Simulation summary

We ran r2SCAN+rVV10 on triclinic C$_6$H$_{12}$N$_4$OS [P$\bar{1}$] and found that its m$_h$* at 17° from [10$\bar{1}$] is 4.4 m₀, its hole effective mass at 22° from the normal to the ac plane is 7.3 m₀ and its m$_h$* at 18° from [111] is 14 m₀.